Calculated properties

Task: estimate the hybrid DFT (HSE06) result for S on O's site next to interstitial O in alpha-quartz SiO2 [P3221] (charge +1, spin 1/2, about C1 symmetry, nucleus: S with 1 O at 1.57 Å and 1 Si at 2.17 Å, part of the defect and with the most spin) (remark: the sign means little, as η is near 1).
Answer: ³³S nuclear quadrupole coupling constant 38.6 MHz and quadrupolar asymmetry parameter η$_{Q}$ 0.93